| Compound | Symmetry | Functional | Result |
|---|---|---|---|
| SbO(AsO4) | P212121 | DFT (r2SCAN) | rms displacement along one axis at 298 K (Sb) 0.064 Å; rms displacement along one axis at 298 K (As) 0.071 Å; rms displacement along one axis at 298 K (O) 0.095 Å |
| Ba2MgZrSe5 | Cmc21 | r²SCAN+rVV10 | rms displacement along one axis at 298 K (Ba) 0.111 Å; rms displacement along one axis at 298 K (Mg) 0.123 Å; rms displacement along one axis at 298 K (Zr) 0.110 Å; rms displacement along one axis at 298 K (Se) 0.103 Å |
| Sc<sub>6</sub>Sn<sub>2</sub>O | P-3m1 | DFT (r2SCAN) | rms displacement along one axis at 298 K (Sc) 0.084 Å; rms displacement along one axis at 298 K (Sn) 0.079 Å; rms displacement along one axis at 298 K (O) 0.083 Å |
| Cu3Au-type Pt<sub>3</sub>Zn | - | DFT (r2SCAN) | rms displacement along one axis at 298 K (Pt) 0.077 Å; rms displacement along one axis at 298 K (Zn) 0.090 Å |
| NiGaO3 | P-1 | r²SCAN+U | rms displacement along one axis at 298 K (Ni) 0.055 Å; rms displacement along one axis at 298 K (Ga) 0.061 Å; rms displacement along one axis at 298 K (O) 0.067 Å |
| YAgSe<sub>2</sub> | P2<sub>1</sub>2<sub>1</sub>2<sub>1</sub> | DFT (r2SCAN) | rms displacement along one axis at 298 K (Ag) 0.170 Å; rms displacement along one axis at 298 K (Y) 0.102 Å; rms displacement along one axis at 298 K (Se) 0.105 Å |
| Ga<sub>4</sub>TiO<sub>8</sub> | C2/m | DFT (r2SCAN) | rms displacement along one axis at 298 K (Ga) 0.063 Å; rms displacement along one axis at 298 K (Ti) 0.076 Å; rms displacement along one axis at 298 K (O) 0.074 Å |
| Gd<sub>4</sub>Zr<sub>3</sub>O<sub>12</sub> | P-1 | DFT (r2SCAN) | rms displacement along one axis at 298 K (Gd) 0.064 Å; rms displacement along one axis at 298 K (Zr) 0.063 Å; rms displacement along one axis at 298 K (O) 0.079 Å |
| CaFe<sub>2</sub>PN | Cmcm | DFT (r2SCAN) | rms displacement along one axis at 298 K (Ca) 0.071 Å; rms displacement along one axis at 298 K (Fe) 0.067 Å; rms displacement along one axis at 298 K (P) 0.067 Å; rms displacement along one axis at 298 K (N) 0.071 Å |
| CuZrNS | R-3m | DFT (r2SCAN) | rms displacement along one axis at 298 K (Cu) 0.118 Å; rms displacement along one axis at 298 K (Zr) 0.062 Å; rms displacement along one axis at 298 K (N) 0.069 Å; rms displacement along one axis at 298 K (S) 0.083 Å |
| BaMoF<sub>6</sub> | P-1 | r²SCAN+U | rms displacement along one axis at 298 K (Ba) 0.102 Å; rms displacement along one axis at 298 K (Mo) 0.089 Å; rms displacement along one axis at 298 K (F) 0.128 Å |
| Ca<sub>4</sub>Ta<sub>2</sub>O<sub>9</sub> | P2<sub>1</sub>/c | DFT (r2SCAN) | rms displacement along one axis at 298 K (Ca) 0.083 Å; rms displacement along one axis at 298 K (Ta) 0.058 Å; rms displacement along one axis at 298 K (O) 0.086 Å |